Calculated properties

Compound	Space group	Case	Method	Remark	Result
CSi7	No. 38	-	GGA-PBEsol	-	average volume per atom 17 A^3/atom
Au2Sb	No. 227	-	GGA-PBEsol	-	compression modulus 127 GPa
Bi2ScIn3Sb2Te12	-	2D sheet, biaxial in-plane strain ε = -1.5%	HSEsol	doubtful	electron affinity χ 5.0 eV
NaSrLaTeO6	F-43m	-	GGA-PBE	without LO-TO splitting	ω_max(Γ) 750 cm-1
RbLiAu2	No. 123	under an applied pressure of 8 GPa	GGA-PBEsol	-	relative change in volume ΔV/V0 -15.90 %
Co2PtPd2Si5	No. 99	-	PET-OMat-S (machine-learned potential)	-	average volume per atom 13 A^3/atom
Sr2ZrRuO6	No. 127	-	GGA-PBEsol	-	electronic DOS in a window of about ±0.4 eV centered on the Fermi energy 0.364 states/eV per atom
Co3NiSi8	No. 65	under an applied pressure of 5 GPa	r²SCAN	-	computed electronic band gap 0.0 eV
CdZnSnO4	No. 74	-	GGA-PBEsol	doubtful	direction-averaged hole mass mh (harmonic mean) 1.923 m_0
TiTaSiGe	No. 59	(100) plane strained biaxially by +2.4%	revPBE	-	electronic DOS in a window of about ±0.2 eV centered on the Fermi energy 0.457 states/eV per atom
h-BN	P63/mmc	-3% biaxial strain in the (0001) plane	vdW-DF	-	CBM effective mass 0.54 m_0
Ba2TiRuO6	No. 123	(100) plane strained biaxially by +1.5%	LDA	-	electronic DOS in a window of about ±0.2 eV centered on the Fermi energy 0.411 states/eV per atom